Simulation summary

WC-type VN [P-6m2] / PBEsol / D_calc 6.453 g/cm³ / avg. NN distance rNN 2.043 Å / unit-cell parameter a 2.712 Å / c-axis lattice parameter 2.623 Å / mean bond length between the V site and its 6 nearest neighbours 2.043 Å; vs measured: VN (Fm-3m): density 6.13 g/cm³ (298 K)
diamond-cubic Ge / PBE / D_calc 5.057 g/cm³ / avg. NN distance rNN 2.493 Å / unit-cell parameter a 5.757 Å / mean bond length between the Ge site and its 4 nearest neighbours 2.493 Å; vs measured: density 5.35 g/cm³ (diamond, 293 K), a = 5.658 Å (diamond, 298 K)
TiW₂N₃ [I4/mmm] / PBEsol / D_calc 12.86 g/cm³ / avg. NN distance rNN 2.087 Å / unit-cell parameter a 3.022 Å / c-axis lattice parameter 12.94 Å / mean bond length between the W site and its 6 nearest neighbours 2.136 Å
K₂SnGeO₄ [C2] / PBEsol / D_calc 4.088 g/cm³ / avg. NN distance rNN 2.053 Å / unit-cell parameter a 7.961 Å / lattice constant b 7.214 Å / c-axis lattice parameter 5.777 Å / cell angle beta (conventional cell) 125.2 deg